crystal; symmetry; case; method; remark; surface energy per unit area [J m-2]
CaAgCoAs2; I-4m2; (100) surface, 6.2 Å film; DFT (PBEsol); -; 0.81
HInO2; Pmn21; (100) surface, 13.3 Å film; PBE+D3; doubtful: it includes the strain energy of another functional's geometry; 1.31
Ti3MoN2; Imm2; (100) surface, 6.2 Å film; DFT (PBEsol); -; 2.13
PtGa; P213; (001) surface, 7.5 Å film; MACE-MPA-0 (machine-learned potential); -; 0.90
Ga2NAs (1 0 0) surface; Pmn21, orthorhombic; 3.6 Å thick layer; PBEsol+D3(BJ); doubtful: it includes the strain energy of another functional's geometry; 0.91
CdZnSeTe (11-20) surface; R3m, rhombohedral; 6.6 Å thick layer; DFT (PBE); -; 0.27
Ir2P; Fm-3m; (111) surface, 12.9 Å film; DFT (LDA); doubtful: it includes the strain energy of another functional's geometry; 2.67
ZrSiTe; P4/nmm; (100) surface, 3.7 Å film; DFT (PBEsol); -; 1.11
L21 Co2FeSi (1 1 0) surface; -; 7.9 Å thick layer; DFT (PBE); -; 1.90
NaCl-type MgSe (0 0 1) surface; -; 13.6 Å thick layer; DFT (r2SCAN); -; 0.40
YSc2AlN4 (11-20) surface; R3m, rhombohedral; 8.0 Å thick layer; DFT (PBE); -; 2.14
GeO2; Pa-3; (001) surface, 4.8 Å film; PBEsol+D3; doubtful: it includes the strain energy of another functional's geometry; 1.54
Cd5HgSe3Te3; Cm; (010) surface, 13.4 Å film; DFT (r2SCAN); doubtful: it includes the strain energy of another functional's geometry; 0.27
Bi2O2S (1 0 1) surface; I4/mmm, tetragonal; 7.3 Å thick layer; MACE-MPA-0 (machine-learned potential); -; 0.33
PtNiSi2; Pmn21; (100) surface, 5.2 Å film; DFT (PBEsol); -; 1.86
LaCu2 (10-11) surface; P6/mmm, hexagonal; 7.9 Å thick layer; AM05; doubtful: it includes the strain energy of another functional's geometry; 1.21
TiVGeSi3; C2; (100) surface, 8.2 Å film; DFT (PBE); doubtful: it includes the strain energy of another functional's geometry; 1.77
Ti2NbN3 (0 1 0) surface; Immm, orthorhombic; 4.3 Å thick layer; PET-OMat-S (machine-learned potential); -; 1.06
NaBiO2 (0 0 1) surface; C2/c, monoclinic; 9.6 Å thick layer; PBE+D3; doubtful: it includes the strain energy of another functional's geometry; 0.55
Ru2PtNi (1 1 0) surface; Pmmm, orthorhombic; 4.3 Å thick layer; DFT (PBEsol); -; 2.22
AuCuSnBi (11-20) surface; P3m1, trigonal; 6.7 Å thick layer; DFT (r2SCAN); doubtful: it includes the strain energy of another functional's geometry; 0.66
MgGeN2 (11-20) surface; P3m1, trigonal; 6.4 Å thick layer; SCAN; doubtful: it includes the strain energy of another functional's geometry; 1.32
GeSiO4 (0 0 1) surface; P21/c, monoclinic; 9.4 Å thick layer; DFT (PBEsol); doubtful: it includes the strain energy of another functional's geometry; 1.83
MgLiSn (1 1 0) surface; F-43m, cubic; 6.7 Å thick layer; DFT (PBEsol); -; 0.62